{"formula": "MnCr2O4", "sg": "Fd-3m", "case": "(100) surface", "xc": "the study of adsorption in HSE06 (starting from r2SCAN's structures)", "H₂O adsorption energy (HSE06) [eV]": -0.43}
{"formula": "Cr₅Ga", "sg": "Cmmm, No. 65", "xc": "r²SCAN", "bulk modulus B_0 [GPa]": 111}